Calculated properties

Formula & System & Functional & Remark & Clamped-ion permittivity ε$_∞$,a & High-frequency relative permittivity ε$_∞$ in the b direction & cc component of the high-frequency dielectric tensor ε$_∞$ \\
\hline
cell of 16 SrO formula units in the NaCl structure with 4 Mg substituting for Sr & one quasi-random cell, stress-free, space group P1, pseudocubic axes a ≤ b ≤ c & DFT-LDA & the same calculation in PBEsol on the r2SCAN+rVV10 structure missed its lab check & 3.82 & 3.82 & 3.83 \\